Calculated properties

With r²SCAN+rVV10, we obtain for MgRu2ScZr2 [I4mm] (remark: doubtful: it includes the strain energy of another functional's geometry) an energy of mixing from MgSc3Ru2 and MgZr3Ru2 in the P4/mmm structure of -7.351 meV/atom.